r2SCAN-D4//ωB97X-D3(BJ) predicts that the gas-phase dissociation BH(tBu)2 → BH(tBu) + tBu (remark: not checked against measurements) has a BDE at 0 K of 3.55 eV.
r2SCAN + transition-state theory with a kT/h prefactor predicts that near-interface regular Al–O bond, a-Al2O3 on a-SiO2 (0.1 Å into the amorphous Al2O3 from interface 2, total charge 0, reaction: Al-O + H2 → Al-H + H-O) (remark: one path at one site in one model; the bonds that change differ from those named; more than one step, with one saddle converged; not checked against measurements) has a log10(kf/s⁻¹) with zero-point energy correction at 125 °C of -13.3, a log10(kf/s⁻¹) with zero-point energy correction at 400 °C of -2.3, a log10 of the reverse-reaction rate per second with zero-point vibrational energy correction, 125 °C of -0.7 and a log10 of the reverse-reaction rate per second with zero-point vibrational energy correction, 400 °C of 5.1.
transition-state theory with Eckart tunneling on ωB97M-V//ωB97X-D3(BJ) gives the protonolysis channel of the gas-phase Ga(C2H5)3 + CH3C(O)OH reaction leading to Ga(CH3C(O)O)(C2H5)2 + C2H6 (remark: this method missed its lab check on rates; overstated, as the saddle lies below the reactants) a decadic logarithm of the fraction of reactive collisions in the infinite-pressure limit at 100 °C of -1.6, a decadic logarithm of the fraction of reactive collisions in the infinite-pressure limit at 200 °C of -2.5, a decadic logarithm of the fraction of reactive collisions in the infinite-pressure limit at 300 °C of -3.2 and a decadic logarithm of the fraction of reactive collisions in the infinite-pressure limit at 400 °C of -3.6.
r2SCAN+rVV10 predicts that t-phase Hf0.25Zr0.75O2 (P42/nmc) with 6.25% Ga (cation-site basis) and 1.56% compensating O vacancies (O-site basis) (stress-free, Zr23Hf7Ga2O63 SQS supercell, one configuration) has a density of 7.020 g/cm³ and an effective polar phonon frequency ω_eff of 204 1/cm.
LAK on r2SCAN geometries gives InGaZnO4 (R3m) containing 1.4×10²¹ cm⁻³ of Re_In defects (11.1% of In sites) (layered Ga/Zn ordering, periodically repeated neutral impurities, r2SCAN lattice of the pure host crystal, spin-orbit coupling not included) (remark: not checked against measurements) a calculated mean energy of the in-gap dopant band (majority spin, VBM = 0) of 0.72 eV, a calculated E_bottom(in-gap impurity band, majority spin) − EV of 0.57 eV, a calculated top of the spin-up (majority) in-gap impurity band, referenced to the valence band top of 0.81 eV, an electron occupancy of the in-gap impurity band in the majority-spin channel of 100 %, an in-gap IB weight on Re (majority spin, ↑) of 64 % and a weight on the first coordination shell of Re of the majority-spin impurity band (IB) within the bandgap of 19 %.
LAK with a full core hole on r2SCAN geometries predicts that an O atom (neighbours In at 2.06 Å (which has 5 O), In at 2.11 Å (5 O), In at 2.14 Å (6 O)) in amorphous InGaO_x (In/Ga = 1/1) (quenched structure 8, no defects, broadening of 1 eV, energy axis shifted so the ZnO peak matches experiment) (remark: not checked against measurements; a learned potential made the glass) has an O K-edge σ_abs at peak 1 of 3 of 1.05 Mb, an O K-edge XANES peak height (absolute cross section, 2nd of 3 peaks) of 0.60 Mb and a peak absorption cross section σ_peak at the oxygen K edge (3rd peak out of 3) of 0.74 Mb.
RPBE at r2SCAN's lattice gives the Si-Si pair (Si_C–Si_C) in 4H-SiC (4H polytype, charge 0, Cs symmetry, local vibrational mode: the 3rd highest of 5, in a phonon gap) (remark: its lab check passed, but had no case like this) a harmonic frequency of 659 1/cm.
rev-vdW-DF2 predicts that adsorbed AlH(CH3)2 on NiAl(110) (mixed Al/Ni termination, CH3 precoverage 5.3 nm⁻²) (supercell area of 0.94 nm²) has a d(Al_ads–Ni_surf), shortest of 2.50 angstrom, a nearest-neighbour distance from adsorbate Al to surface Al of 2.94 angstrom, a d(H_ads–Ni_surf), shortest of 1.55 angstrom, an Al–C bond distance in the adsorbate of 2.00 angstrom and an Al–H bond distance in the adsorbate of 1.94 angstrom.
HSE06 on r2SCAN geometries gives heavily rhenium-doped β-Ga2O3 (C2/m) with dopants occupying 8.33% of the gallium sites (3.2×10²¹ atoms/cm³) (charge-neutral periodic doping, site bonded to 6 oxygen atoms, cell fixed to the undoped r2SCAN lattice, no spin-orbit interaction) (remark: not checked against measurements) a calculated ε̄_d(maj) − EV of the in-gap Re d level, majority spin of 3.03 eV, a calculated bottom edge of the Re d level (majority spin) in the gap relative to the VBM of 2.71 eV, a calculated upper edge of the majority-spin Re d in-gap level relative to the VBM of 3.37 eV, an electron filling of the spin-majority Re d-derived gap level of 100 % and a localization on Re of the majority-spin Re d level in the gap of 78 %.
PBEsol gives interstitial Zr diffusion in theta-Al2O3 (path: the lowest for long-range travel along one line, charge +2) (remark: not checked against measurements) an activation energy for migration of 1.39 eV.
HSE06 gives substitutional Hf on the N site (Hf_N) in freestanding monolayer h-BN (remark: such values missed their lab check) a transition level ε(2+/+) measured from the VBM of -1.14 eV and a (+2/+1) charge transition level relative to the vacuum level of -7.71 eV.
r2SCAN predicts that an O atom (bonded to 2 In and 1 Ga; 2.88 Å from the defect) at an O vacancy (charge 0; the missing O was bonded to 2 In and 1 Ga; nearest metals In at 1.6 Å, Ga at 1.8 Å, In at 2.7 Å, Ga at 3.0 Å and Ga at 3.3 Å) in amorphous In-Ga oxide (In:Ga = 1:2) (remark: such values missed their lab check; a learned potential made the glass) has a ¹⁷O quadrupole coupling constant (C_Q) of 5.84 MHz and a quadrupolar asymmetry parameter ηQ of 0.33.
binary-encounter-Bethe (BEB) theory on G0W0 levels//ωB97X-D3(BJ) predicts that gaseous CH2OMe (name: methoxymethyl radical) (remark: not checked against measurements) has an electron-impact TICS at 8 eV of 0.0251 Å², an electron-impact TICS at 10 eV of 0.221 Å², an electron-impact TICS at 12 eV of 0.409 Å², an electron-impact TICS at 15 eV of 0.964 Å², an electron-impact TICS at 20 eV of 2.38 Å² and an electron-impact TICS at 30 eV of 4.79 Å².
G0W0@ωB97X-D3(BJ)//ωB97X-D3(BJ) predicts that gaseous TiHF (name: fluorohydridotitanium) (remark: not checked against measurements) has a binding energy of occupied level 1, counted from the highest, with levels of like energy grouped of 7.8 eV, a binding energy of occupied level 2, counted from the highest, with levels of like energy grouped of 8.9 eV, a binding energy of occupied level 3, counted from the highest, with levels of like energy grouped of 10.3 eV, a binding energy of occupied level 4, counted from the highest, with levels of like energy grouped of 10.4 eV, a binding energy of occupied level 5, counted from the highest, with levels of like energy grouped of 14.3 eV and a binding energy of occupied level 6, counted from the highest, with levels of like energy grouped of 14.8 eV.
harmonic transition-state theory on rev-vdW-DF2 gives the reaction CH3OH* → CH3* + OH* on Mo(321) precovered with 2.7 CH2CHCH2 per nm² (1.11 nm² cell) (remark: this method missed its lab check on clean surfaces' barriers; a structure isn't fully relaxed) a base-10 logarithm of the forward reaction rate constant in s⁻¹ at 200 °C of 7.2, a base-10 logarithm of the forward reaction rate constant in s⁻¹ at 300 °C of 8.6, a base-10 logarithm of the forward reaction rate constant in s⁻¹ at 400 °C of 9.6 and a common logarithm of the rate constant of the back reaction in s⁻¹ per site, at 300 °C and unit coverages of -10.7.
r2SCAN predicts that an O atom (bonded to 1 In, 1 Ga and 1 Zn; to 1 In, 1 Ga and 2 Zn without the defect; 2.23 Å from the defect) at an O vacancy (charge +2; the missing O was bonded to 2 Ga and 1 Zn; nearest metals Ga at 1.7 Å, Ga at 2.3 Å, Zn at 2.5 Å, Ga at 3.4 Å and Zn at 3.7 Å) in amorphous In-Ga-Zn oxide (In:Ga:Zn = 2:3:1) (remark: not checked against measurements; a learned potential made the glass; includes a lasting rearrangement of the glass; without the cell's charged background, about 0.2 eV higher per unit of positive charge; with the core hole its sign may differ) has an O 1s binding energy shift in the initial-state approximation, relative to the O mean in the pristine film of 0.34 eV and an initial-state contribution to the O 1s binding energy shift, referenced to the same atom with no defect present of -0.17 eV.
LAK on r2SCAN geometries predicts that Zn2SnO4 (P4122), with 12.5% of Zn replaced by Zr (3.1 × 10^21 cm^-3) (periodic neutral impurity centers of point group 1, first coordination shell of 4 O, pristine r2SCAN lattice vectors, non-SOC calculation) (remark: not checked against measurements; the host is distorted throughout the cell; another form is close in energy, and other methods may prefer it) has a change in VBM energy due to doping, with the host atom cores as reference of -0.060 eV, a spectral weight retained by the valence band edge of 71 % and a VBM weight on Zr of 0.2 %.
HSE06 on r2SCAN geometries predicts that an In atom (bonded to 6 O; 3.95 Å from the defect) at an O vacancy with one H 3.1 Å away (charge -1; as H on metal; the missing O was bonded to 3 Ga; the metals nearest to the vacant site are Ga at 1.6 Å, Ga at 2.3 Å, Ga at 2.6 Å, Ga at 3.0 Å and Zn at 3.2 Å) in a-In–Ga–Zn–O with cation ratio In:Ga:Zn = 1:4:1 (remark: such values missed their lab check, which had only other elements; a learned potential made the glass; it may ionize in a larger cell; metals trap two of the electrons, and in HSE06 such forms are almost never as stable as charge +1; includes a lasting rearrangement of the glass) has a C_Q(¹¹⁵In) of 346 MHz.
r2SCAN+rVV10 predicts that the reaction O-H* + SiH3(NiPr2) → O-SiH3* + HNiPr2 (first ligand exchange) on Si(111), with one OH on each top Si atom (cell area 1.15 nm²) (remark: not checked against measurements) has an energy change on reactant adsorption (adsorbed minus separated) of -0.60 eV, a reaction energy from separated reactants to separated products of -0.74 eV, an energy change on going from infinitely separated reactants to surface-bound products, before any desorb of -1.09 eV and an energy cost of releasing the product molecule from the surface into the gas phase of 0.35 eV.
rev-vdW-DF2 gives the band of the bend of CH bonded to two C and Mg (the 3rd highest in wavenumber of 4 such; 2 modes per cell) at the reacting site after the step O-SiMe3* + MgCp2 → O-Mg(C5H5)* + Si(C5H5)Me3 (earlier: SiMe3(NMe2) binds at O-H and loses NMe2 as HNMe2) on α-cristobalite SiO2(101) with 4.9 single silanols per nm² (1.6 nm² cell) (remark: not checked against measurements; the product may have lower forms) an infrared band strength per cell for out-of-plane polarisation of 3.3 km/mol.
transition-state theory on PBEsol with r2SCAN+rVV10's prefactor gives a single platinum atom on the (110) face of copper (remark: the same calculation in r2SCAN+rVV10 missed its lab check on barriers; the prefactor is assumed, and may be tenfold off) an exchange rate per path with a surface atom at 25 °C of 6.4e+06 s⁻¹, an exchange rate per path with a surface atom at 100 °C of 8e+07 s⁻¹, an exchange rate per path with a surface atom at 250 °C of 1.4e+09 s⁻¹ and an exchange rate per path with a surface atom at 400 °C of 7e+09 s⁻¹.
PBEsol predicts that tetragonal W5Si3 (I4/mcm) (W5Si3-type, uniaxial tension along [001], other stress components relaxed) (remark: past the first instability in r2SCAN) has a σ_true at 7.5% tensile strain of 18.2 GPa, a σ_true at 10% tensile strain of 22.2 GPa, a σ_true at 12.5% tensile strain of 24.8 GPa, a σ_true at 15% tensile strain of 26.5 GPa, a σ_true at 17.5% tensile strain of 28.1 GPa and a σ_true at 20% tensile strain of 29.4 GPa.
RPBE//r2SCAN+rVV10 gives the reaction HF(g) → HF(surface, split or whole) on rearranged clean β-Si3N4(0001) + 1.3 adsorbed HF per nm² (1.50 nm² supercell) (remark: not checked against measurements; its edge-sharing tetrahedra may be unusually reactive) an avg. reaction energy, zero to current coverage of -3.64 eV and a mean differential reaction energy over the coverage step from 0.7 per nm² to this coverage of -3.65 eV.
r2SCAN predicts that an extra cobalt atom in phosphosilicate glass with a 1:8 P-to-Si ratio (defect charge +1, energetically preferred site of each cell, arithmetic mean over cells) (remark: the glass is a bond-switching model) has a Bader charge of Co of 0.82 e and a net magnetic moment (spin) of 2 μ_B.
r2SCAN gives the (V_O + H) complex near the SiO2/4H-SiC interface, polar faces (3.1 Å inside the amorphous SiO2 layer from interface 1, which it forms with the Si face ((0001)) of 4H-SiC) (remark: one site in one model; not checked against measurements) a binding energy Eb referenced to an isolated H atom, positive for a bound state, with the defect charge unchanged at +1 of 4.19 eV, a binding energy Eb referenced to an isolated H atom, positive for a bound state, with the defect charge unchanged at 0 of 1.87 eV, an E_bind relative to an isolated H atom (Fermi energy at the 4H-SiC VBM, positive for exothermic binding) of 3.56 eV, a binding energy relative to an isolated H atom with the Fermi level at midgap of 4H-SiC (positive = bound) of 2.59 eV and a H binding energy relative to the gas-phase atom (positive when bound, electron chemical potential at the 4H-SiC CBM) of 1.87 eV.
LAK on r2SCAN geometries predicts that an O atom (bonded to 3 In and 1 Ga at 1.98 to 2.53 Å) in amorphous InGaO_x (In/Ga = 2/1) (pristine, quenched model 3) (remark: such values missed their lab check; a learned potential made the glass) has a ¹⁷O quadrupole coupling constant (C_Q) of 3.69 MHz.
PBEsol gives a 4-atom Nb cluster on bare GaAs(110) (lowest form found, unreacted with the surface) (remark: the same calculation in r2SCAN+rVV10 missed its lab check; a much lower form counts as reacted only by a slightly stretched bond; a larger cell may hold a lower, longer shape; rests on an intact structure that is metastable against reacting with the surface; the program warned about an electronic state; the flat form isn't level) a cohesive energy per atom of the adsorbed cluster, including its bonding to the surface, vs. free atoms (positive = bound) of 6.22 eV.
ωB97X-D3(BJ) gives the product complex of the gas-phase ligand exchange TaBr5 + Al(N(CH3)2)3 → Ta(N(CH3)2)Br4 + Al(N(CH3)2)2Br (singlet spin state) a d(Al–Br) for the bond formed by the reaction of 2.29 angstrom and a Mayer bond order (MBO) of the Al–Br bond created during the reaction of 1.12.
PBE0-D3(BJ)/SMD//B3LYP-D4 predicts that the aqueous-phase reaction between HF and Ge(OH)2(GeH3)(OGeH3) forming GeH3(OH) and GeF(OH)2(GeH3) (1 M in pure H2O, no dissociation, no explicit solvent waters) (remark: checked against only a few measurements; the continuum hydrates HF too weakly) has a ΔG_rxn at 25 °C of -32.5 kJ/mol.
HSE06-D3(BJ)//r2SCAN+rVV10 gives the ligand transfer F* + SnCl4 → Cl* + SnFCl3, which hands Cl to a top Hf atom (originally bonded to 6 F) on HfF4 in amorphous form (1.39 nm² supercell) (remark: r2SCAN+rVV10 missed its lab check on barriers; a higher saddle may lie on the way; a lower path may exist; one site of one small amorphous model) an energy barrier from the adsorbed state of 0.31 eV, an ETS − E_separated reactants of -0.43 eV, a reverse activation barrier relative to the adsorbed products of 0.00 eV and a largest cumulative energy rise from any state to a later one on the reaction and desorption pathway of 1.28 eV.
r2SCAN predicts that cubic RuSi (Pm-3m) ([111] compression with full transverse and shear relaxation) has a bond distance r_Ru–Si (bond stretched most by the load, compressive strain 10%) of 2.581 angstrom.
PBEsol ΔSCF on r2SCAN+rVV10 geometries gives an I atom (bonded to C, and to 2 Co of the surface) of intact adsorbed EtI on bare Co(0001) (coverage 1.19 per nm²) (remark: its lab check passed, but had no case like this; at best metastable, as a reacted form is lower) an I 3d5/2 binding energy (referenced to the Fermi level, calibrated to one measured line) of 620.53 eV.